- Ni2PdSnO5 in Pm: r²SCAN+U+rVV10 formation energy per atom -1.3 eV/atom
- Fe8 Ge3 La2 Si5 Sr2 in P4mm, #99, double counting: fixed, bands: pbesol, kelvin: 600: PBEsol+DMFT at 600 K with a fixed double counting, paramagnetic paramagnetic DMFT band gap 0.0 eV, effective mass enhancement from dynamical mean-field theory 2.61, γ$_{DMFT}$ per f.u. 199.5 mJ/(mol K²), maximum persistent local magnetic moment along one axis in the paramagnetic state (DMFT) 1.33 μB, maximum DMFT instantaneous local moment √⟨m_z²⟩ 2.14 μB
- Ni9Ge in P4/mmm: r2SCAN formation energy per atom -0.1 eV/atom
- Co2 Nb1 P3 in P$\bar{6}$m2, #187: r²SCAN+rVV10 formation energy per atom -0.7 eV/atom
- Cu3Sb2 in Pnma: PBEsol formation energy per atom 0.0 eV/atom
- Ag2 O4 Ru1 Zn1 in C2/m, #12: r2SCAN maximum magnetic moment on an individual atom 1.14 μB, saturation magnetic polarisation J$_s$ 0.00 T, energy advantage of parallel spin alignment over the best alternative arrangement -5 meV per magnetic atom
- Al2 Cu1 Si1 Te6 in C2, #5: r²SCAN+rVV10 V/N 30 Å3/atom
- Co1 Fe3 Ge4 Y2 in C222, #21: r2SCAN density 6.98 g/cm3, atomisation energy per atom 4.71 eV/atom, N(E$_F$) 0.323 per eV per atom
- VMoC in Pmn21: r2SCAN density 7.60 g/cm3, ΔE vs. competing phases 45 meV per atom, atomisation energy per atom 6.35 eV/atom, N(E$_F$) 0.51 per eV per atom
- Fe1 N1 Zr2 in P6$_3$/mmc, #194: r2SCAN net spin moment 0.3 μ_B/atom
- ferrosoferric oxide in R$\bar{3}$, #148: r²SCAN+U calculated minimum vertical gap between the valence and conduction bands 1.82 eV
- L11 PtCu: r2SCAN calculated energy gap 0.0 eV